DFT results

Calculations on hcp nickel (P63/mmc) with revPBE (remark: doubtful) yield an average Fermi velocity of 2.182 10⁵ m/s. With rSCAN, we obtain for MnFePtNi (Pmmm) (remark: doubtful) an average Fermi velocity of 4.638 10⁵ m/s. Calculations on InLiO (P4/mmm) with WC yield an average Fermi velocity of 7.168 10⁵ m/s. With r2SCAN meta-GGA, we obtain for ordered HfSi0.5Ge0.5 (Pmmm) (using the Ti2SiGe cell parameters) (remark: doubtful) an average Fermi velocity of 6.021 10⁵ m/s.